Compound, Symmetry, Case, Functional, Remark, Result
Rb2SeCl6, Fm-3m, "W_{Se} center, 1/4 substitution", N12, -, net μ_spin per cell 1.999 μ_B; largest atomic spin magnetic moment 1.437 μ_B
WO3, P-421m, "Au substituting for W, 25% Au", r2SCAN+rVV10, doubtful, net μ_spin per cell 1 μ_B; largest atomic spin magnetic moment 0.228 μ_B
MnHfF6, R-3, "Nb_{Hf} center, 1/4 substitution", r²SCAN, -, net μ_spin per cell 21 μ_B; largest atomic spin magnetic moment 4.446 μ_B
Ba2RuFeO6, Fm-3m, "Ir_{Fe} center, 1/4 substitution", HSE06, "not the ground state; doubtful: the cells may be in different spin or electronic states, so their differences needn't come from the stated change", net μ_spin per cell 21 μ_B
tetragonal YOCl, -, "neutral Li_{i} center, 24-atom host supercell", r2SCAN+rVV10, -, net μ_spin per cell 1 μ_B; largest atomic spin magnetic moment 0.106 μ_B
CaNi4O8, R-3m, "Pd_{Ni} center (site 1 of 2), 1/8 substitution", HSE06, -, net μ_spin per cell 4 μ_B; largest atomic spin magnetic moment 1.732 μ_B
HfBr2I2, P2/c, "neutral V_{Br} center, 30-atom host supercell", HLE17, -, net μ_spin per cell 1.004 μ_B; largest atomic spin magnetic moment 0.462 μ_B
Mg3Zn4S2Se5, R3m, "Sb substituting for S (next to 4 Zn), 1 in 6", r2SCAN+rVV10, -, net μ_spin per cell 1 μ_B; largest atomic spin magnetic moment 0.268 μ_B
La2C2N4O, C2/c, "Br substituting for O, 1 in 6", MS0, -, net μ_spin per cell 1 μ_B; largest atomic spin magnetic moment 0.134 μ_B
CsAlTe2, C2, "As_{Te} center (4-fold site), 1/16 substitution", HLE17, -, net μ_spin per cell 1 μ_B; largest atomic spin magnetic moment 0.418 μ_B
CsRbLa2O4, P-6m2, "Sr substituting for La, 1 in 8", r2SCAN+D3(BJ), -, net μ_spin per cell 1 μ_B; largest atomic spin magnetic moment 0.147 μ_B
Ir3Fe, "P4/mmm, no. 123", "Bi substitutional on Ir (site 2 of 2), 1 of 24 replaced", r²SCAN, doubtful, net μ_spin per cell 0.755 μ_B
ScIn2N3, Cc, "Mg_{In} center (site 2 of 2), 1/12 substitution", GGA-PBEsol, doubtful, net μ_spin per cell 0.191 μ_B; largest atomic spin magnetic moment 0.033 μ_B
thortveitite-type Sc2Ge2O7, -, "vanadium atom occupying a germanium lattice site, 1/6 substitution", r2SCAN+rVV10, -, net μ_spin per cell 1 μ_B; largest atomic spin magnetic moment 0.772 μ_B
ordered Mg0.125Zn0.875O, C2, "neutral V_{Zn} center (site 4 of 4), 32-atom host supercell", LDA, -, net μ_spin per cell 0.000 μ_B; largest atomic spin magnetic moment 0.000 μ_B
HfGeO4, I41/a, "Ru substituting for Hf, 12.5% Ru", r²SCAN, -, net μ_spin per cell 2 μ_B
MgZn3SSe3, Cm, "Cu_{Mg} center, 1/4 substitution", AM05, doubtful, net μ_spin per cell 0.461 μ_B; largest atomic spin magnetic moment 0.148 μ_B
BaNpP2O8, C2/c, "neutral V_{O} center (site 3 of 4), 48-atom host supercell", GGA-PBEsol, -, net μ_spin per cell 12 μ_B; largest atomic spin magnetic moment 2.668 μ_B
CsRb3Zn2Sn2, Pm, "Ga_{Zn} center, 1/8 substitution", r2SCAN+D3(BJ)-ATM, -, net μ_spin per cell 1 μ_B; largest atomic spin magnetic moment 0.122 μ_B
Li3UO4, I4/mmm, "neutral V_{Li} center (site 1 of 2), 40-atom host supercell", PBEsol+SOC, "doubtful: the moment doesn't fit the electron count, so bands are partly filled on this k-mesh", net μ_spin per cell 3.26 μ_B; largest atomic spin magnetic moment 0.763 μ_B; maximum absolute site-resolved orbital moment m_orb 1.021 μ_B
Cs2NaVI6, P-3m1, "neutral Na interstitial, 30-atom cell", HISS, -, net μ_spin per cell 7 μ_B; largest atomic spin magnetic moment 2.800 μ_B
Sr2Cu2CoO2S2, I4/mmm, "Zn_{Cu} center, 1/8 substitution", HSE06, "doubtful: the cells may be in different spin or electronic states, so their differences needn't come from the stated change", net μ_spin per cell 8.998 μ_B; largest atomic spin magnetic moment 2.542 μ_B
LaTa3O9, Pnma, "neutral Ta_{La} center, 52-atom host supercell", r²SCAN, "doubtful: the moment doesn't fit the electron count, so bands are partly filled on this k-mesh", net μ_spin per cell 1.113 μ_B; largest atomic spin magnetic moment 0.482 μ_B
ScInGaN3, Cc, "neutral V_{In} center, 36-atom host supercell", GGA-PBEsol, -, net μ_spin per cell 3 μ_B; largest atomic spin magnetic moment 0.538 μ_B
rhombohedral GeTe, -, "Fe_{Ge} center, with 3.7% iron", r2SCAN+rVV10, "doubtful: the moment doesn't fit the electron count, so bands are partly filled on this k-mesh", net μ_spin per cell 3.734 μ_B; largest atomic spin magnetic moment 3.307 μ_B
KCN, Pmmn, "O substituting for N, 1 in 8", LDA, -, net μ_spin per cell 1 μ_B; largest atomic spin magnetic moment 0.644 μ_B
U2AsN2, P-3m1, "Si_{As} center, with 25% silicon", HSE06, -, net μ_spin per cell 11 μ_B; largest atomic spin magnetic moment 1.254 μ_B
24R-SiC, R3m, "Cd substituting for Si (site 1 of 8), 4.17% Cd", r²SCAN, -, net μ_spin per cell 2 μ_B; largest atomic spin magnetic moment 0.316 μ_B
NiTa2O6, P42/mnm, "V substituting for Ta, 1 in 8", OFR2, -, net μ_spin per cell 8 μ_B; largest atomic spin magnetic moment 1.595 μ_B
TiS2, I4/m, "neutral V_{S} center (site 1 of 2), 36-atom host supercell", GGA-PBEsol, "doubtful: the moment doesn't fit the electron count, so bands are partly filled on this k-mesh", net μ_spin per cell 0.994 μ_B; largest atomic spin magnetic moment 0.254 μ_B
BaLa2FeS5, I4/mcm, "neutral V_{La} center, 36-atom host supercell", r²SCAN, -, net μ_spin per cell 19 μ_B; largest atomic spin magnetic moment 3.563 μ_B
rutile GeO2, -, "Rh_{Ge} center, 1/8 substitution", LDA, -, net μ_spin per cell 1 μ_B